Calculations on AcZn2PN4 (I-42m, No. 121) with r2SCAN yield a lattice parameter along the a axis of 5.306 angstrom and a c-axis length of 7.093 angstrom.
With PBEsol, we obtain for Ta2TiSiC4 (P3m1, No. 156) a formation enthalpy of -0.02 eV per atom.
Calculations on CsZnCdBO3Cl2 (R3, No. 146) with r2SCAN yield a formation enthalpy of -1.97 eV per atom.
With HSE06, we obtain for Tl5BiTe4(010) (C2/m, No. 12) (t_film = 9.0 Å) a calculated E_g of 1.15 eV.
Calculations on a neutral Y vacancy in Y3GaN (Pm-3m) (40-atom cell) with revTPSS yield a DOS within ~0.4 eV of E_F of 0.376 states/eV per atom.
With MACE-MPA-0 (machine-learned potential), we obtain for Ni2AuCu8(001) (C2/m, No. 12) (t_film = 5.5 Å) a specific surface energy of 1.89 J/m2.
Calculations on Si substituting for In (Si_{In}) (site 2 of 2) in In2Al3BAs6 (Cm, No. 8) (1-in-6 replacement) with PET-MAD-S 1.6 (machine-learned potential) yield a substitution energy E_sub of 0.35 eV.
With EAM (force field), we obtain for W6Ag (C2/m) (remark: without LO-TO splitting) a highest phonon wavenumber at q = 0 (without LO–TO splitting) of 224 cm-1.
With r2SCAN, we obtain for a neutral Ga vacancy (V_{Ga}) (site 2 of 3) in Ga3Al2N2P3 (Cm, No. 8) (calculated in a cell of 30 atoms) (remark: doubtful: the result may have an error that comes from the set-up or the analysis) an average outward displacement of the defect's nearest neighbors of 0.365 angstrom.
Calculations on MnFe2CoNi2(110) (P4/mmm, No. 123) (t_film = 5.2 Å) with SOGGA yield a magnetic moment per atom of 2.09 μB per atom.
With PBEsol, we obtain for Ta substituting for W (Ta_{W}) (next to 6 Ti and 8 W) in Ti2W5 (R-3m, No. 166) (with 20% tantalum) a DOS within ~0.4 eV of E_F of 0.983 states/eV per atom.
Calculations on Ag2CuAu3I8 (C2, No. 5) with SevenNet-l3i5 (machine-learned potential) yield a maximum phonon frequency at Γ (simulation cell) of 151.1 cm-1 and a mixing energy relative to AgCu2I4 and AgAu2I4 in the I-4 structure of 0.001 meV per atom.
Calculations on a sheet of Hf2SnSSe5 (Cm, No. 8) (layer count 2) with r²SCAN+D3(BJ) yield a VBM depth below vacuum of 6.20 eV.
Calculations on a sheet of Mg2BrI3 (Pm) (3 layers) with r²SCAN+rVV10 yield a cleavage energy of 0.19 J/m2.
Calculations on ScZr3O (Pm-3m, No. 221) with SCAN yield a DOS within ~0.4 eV of E_F of 0.924 states/eV per atom.
With PBEsol, we obtain for Pb4SnSe5(100) (C2/m, No. 12) (t_film = 6.2 Å) a VBM depth below vacuum of 4.35 eV.
With HSE06, we obtain for Au5Cu2(001) (C2/c, No. 15) (t_film = 10.9 Å) (remark: doubtful: the cells may differ in a second way, such as a distortion that only some of them made, so their differences needn't come from the stated change) a DOS within ~0.2 eV of E_F of 0.208 states/eV per atom.
With LDA, we obtain for low-temperature orthorhombic sodium cyanide(001) (Pmmn, No. 59) (t_film = 9.7 Å) (remark: doubtful: it includes the strain energy of another functional's geometry) a specific surface energy of 0.59 J/m2.
Calculations on Mg3SeS2 (Pm, No. 6) with PET-OMAD-S+D3(BJ) (machine-learned potential) yield a mixing energy relative to MgSe and MgS in the R3m structure of 6.367 meV per atom.
Calculations on the (101) surface of BaMn2Bi2 (I4/mmm) (8.6 Å film) with HSE06 (remark: not the ground state; doubtful: it includes the strain energy of another functional's geometry) yield a specific surface energy of 0.58 J/m2.
Calculations on La2AgCu(110) (P4/mmm, No. 123) (t_film = 10.5 Å) with PBEsol yield a work function of 2.82 eV.
With r2SCAN, we obtain for Ca2CdAsBi(100) (Cmc21, No. 36) (t_film = 6.7 Å) a specific surface energy of 0.76 J/m2.
Calculations on vanadium substituting for Ti (14-fold site) in Ti10Sn7 (P-31m, No. 162) (1-in-20 replacement) with optB88-vdW yield a DOS within ~0.4 eV of E_F of 0.902 states/eV per atom.
Calculations on MgAc2O4(100) (I4/mmm, No. 139) (t_film = 9.8 Å) with LDA (remark: doubtful: it includes the strain energy of another functional's geometry) yield a specific surface energy of 1.31 J/m2.